Calculated properties

Task: estimate the r2SCAN meta-GGA result for La2Pd3PtSi4 (P-4m2).
Answer: total DOS at the Fermi energy calculated with SOC 0.50 per eV per atom

Task: estimate the r2SCAN meta-GGA result for Ni6Pr3Si2 (Im-3m).
Answer: density of electronic states at εF 0.42 per eV per atom

Q: What does r2SCAN meta-GGA give for CaLiMgN3Si (C2/m)?
A: The conduction-band effective mass is 1.00 m_e.

Task: estimate the r2SCAN+rVV10 result for GeNa2P2Sn (P3m1).
Answer: E_hull 20 meV/atom, E_coh 3.17 eV/atom, calculated density 3.57 g/cc and heat of formation with spin-orbit effects included -0.357 eV/atom

Q: What does r2SCAN meta-GGA give for NbO(PO4) (Cc)?
A: The shortest P–O distance is 1.52 angstrom and the shortest Nb–O distance is 1.77 angstrom.

Q: What does r2SCAN meta-GGA give for Ca3InNa3P4 (P6_3mc)?
A: The K/G is 2.31, the longitudinal elastic wave velocity (vl) is 4.94 km/s, the shear wave velocity is 2.59 km/s, the Debye-averaged speed of sound is 2.90 km/s, the characteristic Debye temperature Θ is 297 K and the glass limit of κ_lat is 0.67 W/(m K).

Task: estimate the HSE06 hybrid DFT result for CdH6N2S (C2/c).
Answer: computed energy band gap 2.91 eV

Task: estimate the r2SCAN meta-GGA result for kappa-Hf9NiW4.
Answer: total DOS at the Fermi energy calculated with SOC 0.89 per eV per atom and cohesive energy including spin-orbit coupling 6.52 eV/atom

Task: estimate the r2SCAN+rVV10 result for AsBa4OTe (Cmcm).
Answer: electric field gradient Vzz at As -4.79 ×10²¹ V/m², asymmetry parameter of the electric field gradient at As 0.93, absolute value of eQV_zz/h at the arsenic nucleus 36.0 MHz, highest ν_NQR(As) 20.5 MHz, electric field gradient Vzz at O 3.39 ×10²¹ V/m² and asymmetry parameter of the electric field gradient at O 0.09

Task: estimate the r2SCAN meta-GGA result for CuNiRh2 (P4mm).
Answer: enthalpy of formation 0.06 eV/atom

Task: estimate the r2SCAN meta-GGA result for GeIr2SnTa2 (Pm).
Answer: effective mass of electrons in the [101] direction 0.29 m_e, effective mass of electrons in the [10−1] direction 0.34 m_e and electron effective mass me* along the b direction 0.34 m_e

Task: estimate the r2SCAN+rVV10 result for K2AgSn3S8 (R3m).
Answer: shortest Sn–S distance 2.55 angstrom, shortest Ag–S distance 2.61 angstrom and shortest K–S distance 2.97 angstrom

Q: What does r2SCAN meta-GGA give for Fe4HfZn8 (I4/mmm)?
A: The electric field gradient Vzz at Hf is 16.0 ×10²¹ V/m², the asymmetry parameter of the electric field gradient at Hf is 0.00, the absolute value of eQV_zz/h at the hafnium nucleus is 1308 MHz, the highest ν_NQR(Hf) is 280 MHz, the electric field gradient Vzz at Fe is -8.58 ×10²¹ V/m² and the asymmetry parameter of the electric field gradient at Fe is 0.60.

Q: What does r2SCAN meta-GGA give for Ba2UO2(PO4)2 (P-1)?
A: The computed energy band gap is 2.52 eV.

Task: estimate the r2SCAN shifted to the HSE06 gap result for CsRh3S5 (C2/m).
Answer: 589 nm index of refraction with vibration direction approximately normal to (100) 4.19, n(589 nm) at 5° from c 4.64 and refractive index at 589 nm for light polarized along b 5.31

Task: estimate the r2SCAN meta-GGA result for Pd5ScZn4 (P4/mmm).
Answer: absorption cross section per particle volume (C_abs/V) for a small sphere immersed in water, 400 to 700 nm 27 μm²/μm³ and absorption cross section per particle volume (C_abs/V) for a small sphere immersed in water, 700 to 1350 nm 4.9 μm²/μm³